Computed values

Compound  Space group  Functional  Result
AgBi5Se8  F-43m  r2SCAN+rVV10  average on-site harmonic force constant for silver 35 N/m; average on-site harmonic force constant for bismuth 88 N/m; average on-site harmonic force constant for selenium 72 N/m
Mg6CdZnO8 (magnesium cadmium zinc oxide)  P4/mmm  r²SCAN  average on-site harmonic force constant for magnesium 152 N/m; average on-site harmonic force constant for cadmium 271 N/m; average on-site harmonic force constant for zinc 169 N/m; average on-site harmonic force constant for oxygen 172 N/m
CsNa3P4O12·4H2O  Imm2  r²SCAN  average on-site harmonic force constant for cesium 27 N/m; average on-site harmonic force constant for sodium 56 N/m; average on-site harmonic force constant for hydrogen 279 N/m; average on-site harmonic force constant for phosphorus 1034 N/m; average on-site harmonic force constant for oxygen 424 N/m
H1 K1 O10 P3 Sm1  P-1  r²SCAN  average on-site harmonic force constant for potassium 27 N/m; average on-site harmonic force constant for samarium 236 N/m; average on-site harmonic force constant for hydrogen 190 N/m; average on-site harmonic force constant for phosphorus 1036 N/m; average on-site harmonic force constant for oxygen 380 N/m
SrFeAlO4 (strontium iron aluminum oxide)  I-4  r2SCAN+U  average on-site harmonic force constant for strontium 94 N/m; average on-site harmonic force constant for iron 390 N/m; average on-site harmonic force constant for aluminum 433 N/m; average on-site harmonic force constant for oxygen 233 N/m
lead aluminate (PbAl2O4)  Ama2  r²SCAN  average on-site harmonic force constant for lead 120 N/m; average on-site harmonic force constant for aluminum 453 N/m; average on-site harmonic force constant for oxygen 266 N/m
Ge1 O3 Tl2  Cmc2_1  r2SCAN+rVV10  average on-site harmonic force constant for thallium 56 N/m; average on-site harmonic force constant for germanium 541 N/m; average on-site harmonic force constant for oxygen 213 N/m
PrOs2B2  Fddd  r²SCAN  average on-site harmonic force constant for praseodymium 112 N/m; average on-site harmonic force constant for osmium 316 N/m; average on-site harmonic force constant for boron 203 N/m